Calculated properties

- Ti5Zr3N4 (Amm2), neutral Ti-on-Zr antisite (site 2 of 3), 24-atom supercell: PBEsol average outward breathing displacement of the defect's nearest neighbours -0.084 Å, largest host-atom relaxation distance 0.104 Å
- rhombohedral Cr2S3 (R-3), Br substituting for S, 1 in every 18 substituted: PBEsol energy of substitution 0.59 eV